| Formula | Method | Index of interface behaviour S |
|---|---|---|
| Ca on 2-plane ZnS on GaP(110) | PBEsol line-up and work functions (HSE06 valence edge cancels) | 0.23 |
| Au/2-layer ZnS/GaP(110) stack | PBEsol line-up and work functions (HSE06 valence edge cancels) | 0.23 |